When Al3SbP2 [#9] is calculated with DFT (PBE), the D_calc is 3.109 g/cm^3, the avg. NN distance r_NN is 2.431 Å, the unit-cell parameter a is 7.018 Å, the b lattice parameter is 12.18 Å, the unit-cell parameter c is 7.003 Å and the β (conventional cell) is 109.2 degrees.

We ran DFT (PBEsol) on Al3As2P [#9] and found that its D_calc is 3.284 g/cm^3, its avg. NN distance r_NN is 2.402 Å, its unit-cell parameter a is 6.869 Å, its b lattice parameter is 11.90 Å, its unit-cell parameter c is 6.868 Å and its β (conventional cell) is 109.4 degrees.

When Sn4GeCSi10 [#8] is calculated with DFT (PBEsol), the D_calc is 4.005 g/cm^3, the avg. NN distance r_NN is 2.301 Å, the unit-cell parameter a is 13.55 Å, the b lattice parameter is 7.943 Å, the unit-cell parameter c is 7.883 Å and the β (conventional cell) is 124.8 degrees.

When Rb2PdHgI6 [I4/mmm] is calculated with DFT (PBE), the D_calc is 4.724 g/cm^3, the avg. NN distance r_NN is 2.994 Å, the unit-cell parameter a is 8.584 Å, the unit-cell parameter c is 11.82 Å and the mean nearest-neighbour (NN) distance of rubidium for a coordination number of 12 is 4.268 Å.

We ran DFT (PBEsol) on Pb2HfZrO6 [P4/mmm] and found that its D_calc is 9.227 g/cm^3, its avg. NN distance r_NN is 2.228 Å, its unit-cell parameter a is 5.834 Å, its unit-cell parameter c is 4.124 Å and its mean nearest-neighbour (NN) distance of lead for a coordination number of 12 is 2.917 Å.

When Y4Bi2NbSbO14 [#12] is calculated with DFT (PBE), the D_calc is 6.478 g/cm^3, the avg. NN distance r_NN is 2.124 Å, the unit-cell parameter a is 13.25 Å, the b lattice parameter is 7.493 Å, the unit-cell parameter c is 7.667 Å and the β (conventional cell) is 125.3 degrees.

We ran DFT (PBEsol) on ordered Al0.5Ga0.5P0.75As0.25 [#38] and found that its D_calc is 3.589 g/cm^3, its avg. NN distance r_NN is 2.372 Å, its unit-cell parameter a is 3.896 Å, its b lattice parameter is 7.794 Å, its unit-cell parameter c is 11.01 Å and its mean nearest-neighbour (NN) distance of gallium for a coordination number of 4 is 2.384 Å.

When Sc8InGaAl2N12 [#2] is calculated with r2SCAN meta-GGA, the D_calc is 4.903 g/cm^3, the avg. NN distance r_NN is 2.175 Å, the unit-cell parameter a is 6.282 Å, the b lattice parameter is 6.283 Å, the unit-cell parameter c is 8.209 Å and the mean nearest-neighbour (NN) distance of indium for a coordination number of 6 is 2.245 Å.